First-principles data

1. perovskite CaTiO3 with 4 Na for Ca and 4 Nb for Ti in 8 formula units, one quasi-random cell, stress-free, space group P1, pseudocubic axes a ≤ b ≤ c, single domain at 0 K and fixed strain: r2SCAN+rVV10 with PBEsol's Born charges and ε∞ (remark: this method missed its lab check; the perovskite cell's tilts and polarity may come from its cation order; seems to include a switch that may be irreversible; the cell is polar, so this may be a frozen ferroelectric's response; its force constants are noisier than usual; r2SCAN+rVV10 overestimates undoped CaTiO3's permittivity) polarization induced by 1 MV/cm (along a, in the softer sense) 20.80 μC/cm², energy density stored at 1 MV/cm (along a, in the softer sense) 9.18 J/cm³